Computed values

Q: What does DFT-HSE06 give for the Ti_Si–Mg_Si complex in 4H-silicon carbide [P6_3mc] (on two quasi-cubic Si lattice sites, total spin moment 1 μB in the -1 charge state and 0 μB in the -2 charge state) (remark: from an extrapolated curve; such barriers missed their lab check, and real ones can be far lower)?
A: The classical hole-capture energy barrier from the crossing of the configuration-coordinate curves, initial charge -2 is 0.63 eV.

Q: What does DD-r²SCAN give for F on O's site next to a vacancy of Ga in β-Ga2O3 [C2/m] (on the Ga site with 4 O neighbours at a mean 1.84 Å and the O site with 3 Ga neighbours at a mean 1.91 Å, net spin 3 μB at charge +1 and 2 μB at charge 0, in a metastable form at charge +1) (remark: from an extrapolated curve; such barriers missed their lab check, and real ones can be far lower)?
A: The classical electron-capture energy barrier from the crossing of the configuration-coordinate curves, initial charge +1 is 1.20 eV.

Task: estimate the DFT-r2SCAN result for C_O in HZO [Pc] (on the O sublattice with 2 Hf and 2 Zr neighbours, average bond length 2.19 Å, total magnetization 1 μB for q = +3 and 0 μB for q = +2) (remark: it has rearranged away from the named sites; such barriers missed their lab check, and real ones can be far lower).
Answer: classical electron-capture energy barrier from the crossing of the configuration-coordinate curves, initial charge +3 0.53 eV and Marcus electron-capture barrier, q = +3 0.36 eV

Q: What does DFT-HSE06 give for interstitial H in wurtzite BeO [P63mc] (net spin 0 μB at charge +1 and 1 μB at charge 0, in a metastable form at charge 0) (remark: one charge is never the lowest (negative U); from an extrapolated curve; such barriers missed their lab check, and real ones can be far lower)?
A: The classical electron-capture energy barrier from the crossing of the configuration-coordinate curves, initial charge +1 is 0.02 eV, the Marcus electron-capture barrier, q = +1 is 0.03 eV and the Marcus barrier for hole capture in charge state 0 is 1.01 eV.

Task: estimate the DFT-r2SCAN result for the Si_Hf–C_O complex in baddeleyite-type hafnium dioxide (O site with 4 Hf ligands, mean bond length 2.20 Å, net spin moment 1 μB when the charge is +1 and 0 μB when it is 0) (remark: it has rearranged away from the named sites; one charge is never the lowest (negative U); the host also self-traps holes; such barriers missed their lab check, and real ones can be far lower).
Answer: classical hole-capture energy barrier from the crossing of the configuration-coordinate curves, initial charge 0 0.59 eV and Marcus barrier for hole capture in charge state 0 0.62 eV

Task: estimate the DFT-HSE06 result for the P_Si–B_Si complex in quartz (silicon dioxide) [P3_221] (total magnetic moment 1 μB for q = -1 and 0 μB for q = -2, metastable configuration at q = -2) (remark: one charge is never the lowest (negative U); the pair isn't bound at some charges; such barriers missed their lab check, and real ones can be far lower).
Answer: classical electron-capture energy barrier from the crossing of the configuration-coordinate curves, initial charge -1 0.10 eV, Marcus electron-capture barrier, q = -1 0.07 eV and Marcus barrier for hole capture in charge state -2 1.85 eV

Task: estimate the DFT-r2SCAN result for interstitial H next to interstitial O in zinc-blende SiGe [F-43m] (an ordered alloy, net spin 1 μB at charge 0 and 0 μB at charge -1) (remark: one charge is never the lowest (negative U); from an extrapolated curve; such barriers missed their lab check, and real ones can be far lower).
Answer: classical electron-capture energy barrier from the crossing of the configuration-coordinate curves, initial charge 0 0.01 eV, Marcus electron-capture barrier, q = 0 0.03 eV, classical hole-capture energy barrier from the crossing of the configuration-coordinate curves, initial charge -1 0.00 eV and Marcus barrier for hole capture in charge state -1 0.01 eV

Q: What does HISS give for the Ge_Si–Au_Si complex in diamond cubic silicon [Fd-3m] (spin magnetic moments of 2 and 3 μB in charge states +1 and 0, respectively) (remark: the spin is unsure; from an extrapolated curve; such barriers missed their lab check, and real ones can be far lower)?
A: The classical hole-capture energy barrier from the crossing of the configuration-coordinate curves, initial charge 0 is 0.09 eV.

Q: What does DFT-HSE06 give for Cu on Y's site in cubic Y2O3 [Ia-3] (on the Y site with 6 O neighbours at a mean 2.28 Å, net spin 1 μB at charge +1 and 2 μB at charge 0, in a metastable form at charge 0) (remark: the host also self-traps holes; such barriers missed their lab check, and real ones can be far lower)?
A: The classical hole-capture energy barrier from the crossing of the configuration-coordinate curves, initial charge 0 is 0.00 eV and the Marcus barrier for hole capture in charge state 0 is 0.01 eV.

Task: estimate the DFT-r2SCAN result for C_i in monoclinic zirconium oxide (total magnetic moment 1 μB for q = -1 and 0 μB for q = -2, metastable configuration at q = -1) (remark: one charge is never the lowest (negative U); the host also self-traps holes; from an extrapolated curve; such barriers missed their lab check, and real ones can be far lower).
Answer: classical hole-capture energy barrier from the crossing of the configuration-coordinate curves, initial charge -2 0.70 eV

Q: What does HISS give for the V_As–Se_As complex in ZB gallium(III) arsenide (total magnetic moment 1 μB for q = -1 and 0 μB for q = -2, metastable configuration at q = -1) (remark: one charge is never the lowest (negative U); the same atoms are lower as another defect; it has rearranged away from the named sites; such barriers missed their lab check, and real ones can be far lower)?
A: The classical electron-capture energy barrier from the crossing of the configuration-coordinate curves, initial charge -1 is 0.33 eV and the Marcus electron-capture barrier, q = -1 is 0.77 eV.

Q: What does DFT-r2SCAN give for Hf on Si's site next to a vacancy of N in β-Si3N4 [P63/m] (on the N site with 3 Si neighbours at a mean 1.73 Å, net spin 0 μB at charge +1 and 1 μB at charge 0) (remark: from an extrapolated curve; such barriers missed their lab check, and real ones can be far lower)?
A: The classical electron-capture energy barrier from the crossing of the configuration-coordinate curves, initial charge +1 is 2.40 eV.

Task: estimate the DFT-r2SCAN result for Fe_Mg in magnesia [Fm-3m] (spin magnetic moments of 5 and 4 μB in charge states +1 and 0, respectively) (remark: the carrier changes its orbital on the way; from an extrapolated curve; such barriers missed their lab check, and real ones can be far lower).
Answer: classical electron-capture energy barrier from the crossing of the configuration-coordinate curves, initial charge +1 0.90 eV

Q: What does DFT-HSE06 give for Mn_Ga in zinc-blende gallium(III) phosphide (spin magnetic moments of 4 and 5 μB in charge states 0 and -1, respectively) (remark: from an extrapolated curve; such barriers missed their lab check, and real ones can be far lower)?
A: The classical hole-capture energy barrier from the crossing of the configuration-coordinate curves, initial charge -1 is 0.13 eV.

Task: estimate the DD-r²SCAN result for V_Cu in cuprite (dicopper oxide) (total magnetic moment 1 μB for q = 0 and 0 μB for q = -1, metastable configuration at q = 0) (remark: from an extrapolated curve; such barriers missed their lab check, and real ones can be far lower).
Answer: classical hole-capture energy barrier from the crossing of the configuration-coordinate curves, initial charge -1 0.77 eV and Marcus barrier for hole capture in charge state -1 0.59 eV

Task: estimate the DD-r²SCAN result for Mo_Ti in rutile titania [P4_2/mnm] (spin magnetic moments of 1 and 2 μB in charge states +1 and 0, respectively) (remark: depends on the cell's size; from an extrapolated curve; such barriers missed their lab check, and real ones can be far lower).
Answer: classical electron-capture energy barrier from the crossing of the configuration-coordinate curves, initial charge +1 0.01 eV

Q: What does DD-r²SCAN give for the V_O–Cu_Zn complex in wurtzite zinc(II) oxide [P6_3mc] (spin magnetic moments of 1 and 0 μB in charge states +2 and +1, respectively) (remark: from an extrapolated curve; such barriers missed their lab check, and real ones can be far lower)?
A: The classical hole-capture energy barrier from the crossing of the configuration-coordinate curves, initial charge +1 is 0.44 eV.

Task: estimate the DD-r²SCAN result for Mn_In in c-indium sesquioxide (In site, CN = 6 (O), d_avg = 2.19 Å, M = 3 μB (q = +1), 4 μB (q = 0), metastable at q = +1) (remark: from an extrapolated curve; such barriers missed their lab check, and real ones can be far lower).
Answer: classical electron-capture energy barrier from the crossing of the configuration-coordinate curves, initial charge +1 0.01 eV

Task: estimate the DFT-r2SCAN result for Mo on Al's site in α-Al2O3 [R-3c] (net spin 1 μB at charge -2 and 0 μB at charge -3) (remark: one charge would lose its carrier to a band; such barriers missed their lab check, and real ones can be far lower).
Answer: classical electron-capture energy barrier from the crossing of the configuration-coordinate curves, initial charge -2 0.27 eV and Marcus electron-capture barrier, q = -2 0.27 eV

Task: estimate the DFT-r2SCAN result for Pd on Cd's site in zinc-blende CdTe [F-43m] (net spin 2 μB at charge 0 and 1 μB at charge -1) (remark: from an extrapolated curve; such barriers missed their lab check, and real ones can be far lower).
Answer: classical electron-capture energy barrier from the crossing of the configuration-coordinate curves, initial charge 0 0.19 eV and classical hole-capture energy barrier from the crossing of the configuration-coordinate curves, initial charge -1 0.43 eV

Task: estimate the HISS result for V_F in α-calcium fluoride (spin magnetic moments of 1 and 0 μB in charge states 0 and -1, respectively) (remark: such barriers missed their lab check, and real ones can be far lower).
Answer: classical electron-capture energy barrier from the crossing of the configuration-coordinate curves, initial charge 0 0.01 eV and Marcus electron-capture barrier, q = 0 0.01 eV

Task: estimate the DFT-HSE06 result for V_Ti in antiferrodistortive strontium titanium oxide (total magnetic moment 1 μB for q = -1 and 0 μB for q = -2, metastable configuration at q = -2) (remark: one charge is never the lowest (negative U); depends on the cell's size; may include a distortion of the host itself; such barriers missed their lab check, and real ones can be far lower).
Answer: classical electron-capture energy barrier from the crossing of the configuration-coordinate curves, initial charge -1 0.00 eV, Marcus electron-capture barrier, q = -1 0.00 eV and Marcus barrier for hole capture in charge state -2 0.02 eV

Task: estimate the DD-r²SCAN result for Co_Si in disilicon dinitride oxide [Cmc2_1] (spin magnetic moments of 5 and 4 μB in charge states 0 and -1, respectively) (remark: from an extrapolated curve; such barriers missed their lab check, and real ones can be far lower).
Answer: classical hole-capture energy barrier from the crossing of the configuration-coordinate curves, initial charge -1 0.41 eV

Task: estimate the DFT-r2SCAN result for Sb on La's site in hexagonal La2O3 [P-3m1] (net spin 1 μB at charge -1 and 0 μB at charge -2, in a metastable form at charge -1) (remark: one charge is never the lowest (negative U); one vibration describes it poorly; the host also self-traps holes; such barriers missed their lab check, and real ones can be far lower).
Answer: classical hole-capture energy barrier from the crossing of the configuration-coordinate curves, initial charge -2 1.54 eV and Marcus barrier for hole capture in charge state -2 0.49 eV

Q: What does DFT-r2SCAN give for the V_N–Ca_Al complex in w-aluminum nitride (spin magnetic moments of 1 and 0 μB in charge states +1 and 0, respectively) (remark: from an extrapolated curve; such barriers missed their lab check, and real ones can be far lower)?
A: The classical hole-capture energy barrier from the crossing of the configuration-coordinate curves, initial charge 0 is 0.01 eV.

Q: What does DD-r²SCAN give for H_i in zinc-blende ZnS (spin magnetic moments of 1 and 0 μB in charge states 0 and -1, respectively) (remark: one charge is never the lowest (negative U); such barriers missed their lab check, and real ones can be far lower)?
A: The classical electron-capture energy barrier from the crossing of the configuration-coordinate curves, initial charge 0 is 0.54 eV, the Marcus electron-capture barrier, q = 0 is 0.23 eV and the Marcus barrier for hole capture in charge state -1 is 0.21 eV.

Task: estimate the DD-r²SCAN result for the F_i–P_N complex in hexagonal gallium(III) nitride (spin magnetic moments of 0 and 1 μB in charge states +1 and 0, respectively) (remark: one charge is never the lowest (negative U); one vibration describes it poorly; such barriers missed their lab check, and real ones can be far lower).
Answer: classical electron-capture energy barrier from the crossing of the configuration-coordinate curves, initial charge +1 0.04 eV, Marcus electron-capture barrier, q = +1 0.00 eV, classical hole-capture energy barrier from the crossing of the configuration-coordinate curves, initial charge 0 0.05 eV and Marcus barrier for hole capture in charge state 0 0.00 eV

Q: What does DFT-HSE06 give for Sc_Zn in zinc telluride [F-43m] (spin magnetic moments of 0 and 1 μB in charge states +1 and 0, respectively) (remark: such barriers missed their lab check, and real ones can be far lower)?
A: The classical electron-capture energy barrier from the crossing of the configuration-coordinate curves, initial charge +1 is 0.22 eV and the Marcus electron-capture barrier, q = +1 is 0.21 eV.

Task: estimate the HISS result for Y_Ge in tetragonal germanium oxide (spin magnetic moments of 2 and 1 μB in charge states +1 and 0, respectively) (remark: from an extrapolated curve; such barriers missed their lab check, and real ones can be far lower).
Answer: classical electron-capture energy barrier from the crossing of the configuration-coordinate curves, initial charge +1 1.23 eV, Marcus electron-capture barrier, q = +1 1.27 eV and Marcus barrier for hole capture in charge state 0 0.10 eV

Task: estimate the HISS result for the N_Ge–B_Ge complex in germanium-I (spin magnetic moments of 0 and 1 μB in charge states 0 and -1, respectively) (remark: the pair isn't bound at some charges; from an extrapolated curve; such barriers missed their lab check, and real ones can be far lower).
Answer: classical hole-capture energy barrier from the crossing of the configuration-coordinate curves, initial charge -1 0.81 eV

Task: estimate the DFT-HSE06 result for Cu on In's site in zinc-blende InP [F-43m] (net spin 1 μB at charge -1 and 0 μB at charge -2) (remark: from an extrapolated curve; such barriers missed their lab check, and real ones can be far lower).
Answer: classical hole-capture energy barrier from the crossing of the configuration-coordinate curves, initial charge -2 0.67 eV

Task: estimate the DFT-HSE06 result for Sc_Hf in hafnium orthosilicate [I4_1/amd] (spin magnetic moments of 2 and 1 μB in charge states +1 and 0, respectively) (remark: the same atoms are lower as another defect; a real capture probably passes through an excited state; from an extrapolated curve; such barriers missed their lab check, and real ones can be far lower).
Answer: classical hole-capture energy barrier from the crossing of the configuration-coordinate curves, initial charge 0 0.19 eV and Marcus barrier for hole capture in charge state 0 0.20 eV